SiO2(101) (α-cristobalite, 4.9 single silanols/nm²), band of the Si-O stretch of O bonded to Si and Zn (mixed with the Zn-O stretch of O bonded to Si and Zn; one mode per cell) at the reacting site before the step Zn-O-H* + Hf(NMe2)4 → Zn-O-Hf(NMe2)3* + HNMe2 (earlier: ZnMe2 binds at O-H and loses Me as CH4, then H2O replaces the grafted group's Me with OH, releasing CH4), 1.6 nm² supercell / PBEsol / ⟨d⟩ of the stretching bonds 1.596 angstrom